{"formula": "gas-phase ion-pair formation e⁻ + AlEt2Cl → AlEtCl⁻ + C2H5⁺ + e⁻", "xc": "r2SCAN-D4//ωB97X-D3(BJ)", "remark": "not checked against measurements", "0 K thermochemical threshold energy [eV]": 9.89}